DFT results

| formula | symmetry | case | functional | remark | result |
|---|---|---|---|---|---|
| clean Ta-terminated θ-TaN(0001) | - | ordered monolayer of the carboxylic acid C7H6O2 (R-COOH → RCOO* + ½ H2, R = phenyl) | BEEF-vdW on rev-vdW-DF2 geometries | not checked against measurements; the uncoated surface has a lower, rebuilt form; a small difference, which magnifies errors; at one density or more, a carboxylate has bent over, and binds through its carbon too; at one density or more, a packing with broken molecules is lower, so the layer may not last; at one density or more, a ring has leant over, and binds through its carbons | reaction energy ΔEr per molecule inserted into the monolayer (from 3.84 to 4.48 molecules/nm², negative if downhill) -1.6 eV |
| corundum (Al2O3) | - | carbon–germanium defect pair (C(O)–Ge(Al)), charge state 0, C1 symmetry | RPBE at r²SCAN's lattice | - | bond length r(C–Ge) in the defect centre 1.827 Å |
| adsorbed Si2H6 on a bare β-Si3N4 (0001) surface | - | non-dissociative adsorption, θ = 0.67 nm⁻² | HSE06-D3//r²SCAN+rVV10 | not checked against measurements; the surface is metastable, as it has a lower form; at best metastable, as a reacted form is lower in r2SCAN+rVV10 | binding energy to the surface (negative if bound) -1.37 eV |
| hydroxylated monoclinic HfO2(-111), with 2.3 terminal OH and 2.3 bridging OH per nm² | - | band of the wag of CH2 bonded to two C (one mode per cell) at the reacting site after the step O-H* + Si(nPr)Cl3 → O-Si(nPr)Cl2* + HCl, 1.3 nm² cell | r²SCAN+rVV10 | such values missed their lab check in r2SCAN+rVV10; the product may have lower forms | harm. freq. 1349 cm^-1 |
| H2 adsorbed on bare Al(111) | - | coverage 0.91 per nm², intact | r²SCAN+rVV10 | - | slab deformation energy 0.00 eV; adsorbate deformation energy 0.00 eV; interaction energy between the deformed adsorbate and the deformed surface -0.03 eV; nonlocal vdW term of the adsorption energy -0.02 eV; adsorption-induced change in zero-point energy 0.02 eV; largest harmonic wavenumber of the adsorbed species 4386 cm^-1 |
| reaction ZrCl* + H* → Zr* + HCl* on Al-terminated D023-ZrAl3(110) | - | - | rev-vdW-DF2 | this method puts whole depositions too far uphill | ΔEr (each adsorbed species calculated separately) 2.61 eV |
| indium gallium oxide (amorphous, 1 In per 2 Ga) | - | O atom (neighbours Ga at 1.86 Å (which has 4 O), Ga at 1.88 Å (4 O), In at 2.10 Å (6 O); 2.23 Å from the defect) at an O vacancy (charge 0; the missing O was bonded to 3 In and 1 Ga; nearest metals In at 1.7 Å, Ga at 2.1 Å, In at 2.3 Å, In at 2.4 Å and Ga at 3.0 Å), 1 eV broadening, energies calibrated against the measured ZnO peak | r²SCAN with a full core hole | such values missed their lab check; a learned potential made the glass | O K-edge absorption threshold (taken at a cross-section of 0.25 Mb) 532.54 eV; O K-edge absorption centroid position in the 528–548 eV window 538.84 eV; energy position of peak 1 of 3 in the O K-edge X-ray absorption near-edge structure 534.9 eV; O K-edge absorption peak energy (2nd of 3 peaks) 538.7 eV; photon energy at the 3rd of 3 O K-edge absorption maxima 546.2 eV |
| bare, unpassivated (-111) surface of the monoclinic polymorph of ZrO2 | - | C atom (bonded to N and 3 C; one of 2 alike) of intact adsorbed SiH2(NHtBu)2, surface concentration Γ = 0.75 nm⁻² | r²SCAN ΔSCF on r²SCAN+rVV10 geometries | its lab check passed, but had no case like this | BE(C 1s) relative to E_vac of the surface prior to adsorption (single-line experimental calibration) 291.02 eV |
| Sn(NMe2)4 adsorbed on hydroxylated rutile SnO2(110), with 4.7 terminal OH and 4.7 bridging OH per nm² | - | non-dissociative adsorption, θ = 0.78 nm⁻² | r²SCAN+rVV10 | not checked against measurements; depends on the slab's thickness; at best metastable, as a reacted form is lower in r2SCAN+rVV10 | binding energy to the surface (negative if bound) -1.02 eV |
| CoSi | P2_13 | mode I cleavage on (110), B20 prototype, cleavage between layers separated by 0.39 Å, symmetric Si termination | DFT (r2SCAN) | r2SCAN probably overstates the clean faces' magnetism | energy per unit area to pull the two half-crystals rigidly apart by 0.15 Å 0.179 J m⁻²; energy per unit area to pull the two half-crystals rigidly apart by 0.3 Å 0.607 J m⁻²; energy per unit area to pull the two half-crystals rigidly apart by 0.45 Å 1.157 J m⁻²; energy per unit area to pull the two half-crystals rigidly apart by 0.52 Å 1.428 J m⁻²; energy per unit area to pull the two half-crystals rigidly apart by 0.6 Å 1.739 J m⁻²; energy per unit area to pull the two half-crystals rigidly apart by 0.8 Å 2.464 J m⁻² |
| a-In–Ga–Zn–O with cation ratio In:Ga:Zn = 5:1:6 | - | O atom (bonded to 2 In and 2 Zn; 2.83 Å from the defect) at an O vacancy (charge 0; the missing O was bonded to 4 Zn; nearest metals Zn at 1.5 Å, Zn at 1.6 Å, Zn at 1.7 Å, Zn at 2.9 Å and Zn at 3.2 Å) | HSE06 on r²SCAN geometries | such values missed their lab check; a learned potential made the glass | ¹⁷O quadrupolar coupling constant C_Q 2.05 MHz |
| N vacancy near the interface of SiO2 on Si3N4 (model 2) | - | at a depth of 6.3 Å in amorphous Si3N4 from interface 2, 3-fold coordinated by Si | TASK | one site in one model; a metastable level in HSE06; the defect moves or rebonds away from this site; not converged with the cell's size; the same calculation in HSE06 missed its lab check | (-1/-2) charge transition level above the a-Si3N4 VBM 3.47 eV |
| Nb4N3 | I4/mmm | neutral vacancy on the niobium sublattice (V(Nb)), lowest-energy Nb site, referenced to elemental Nb | RPBE on rescaled r²SCAN geometries | not checked against measurements | formation enthalpy 1.3 eV |
| solid Lu(diglyme)(hfac)3 | - | molecular crystal, space group Pna21, 4 formula units per primitive cell, hypothetical packing copied from the Tb analogue | r²SCAN-D4//rev-vdW-DF2 | the same calculation in rev-vdW-DF2 missed its lab check on differences between like compounds | static energy of sublimation ΔE_sub, phonons and molecular vibrations excluded 137.6 kJ mol⁻¹; ΔH_sub(298 K) estimated as ΔE_static − 2RT 132.6 kJ mol⁻¹; D4 contribution to ΔE_sub (static) 80.3 kJ mol⁻¹ |
| In diffusion along the coincidence interface between Cu (111) and the N-terminated (0001) face of WC-type TaN | - | periodic interface cell with 4:3 surface cells, 30° between the lattices, TaN strain -0.6% × -0.6% | DFT-PBEsol | the same calculation in r2SCAN missed its lab check; an idealized interface | E_segr vs the solute in its ground-state site in bulk Cu (<0 = bound) -0.01 eV |
| Ru(cymene)(chd) adsorbed on Ru(10-15) precovered with 5.9 CO per nm² | - | 1.69 nm² cell, chd: 1,3-cyclohexadiene, cymene: p-cymene | rev-vdW-DF2 | an adsorbate's ring lies on the surface, and has nearly left its metal | total net Bader charge summed over the adsorbate atoms -0.17 e; adsorption-induced work function change -1.64 eV; highest-frequency harmonic mode of the adsorbate 3096 cm^-1 |